Compound	System	Theory	Integrated spin density summed over all Sb sites [electrons]	Integrated spin density summed over all Si sites [electrons]
diamond cubic Si	Si self-interstitial paired with substitutional Sb, q = 0, S = 1/2, approximate Cs symmetry	DD-PBE0 on HSE06 geometries	0.37	0.63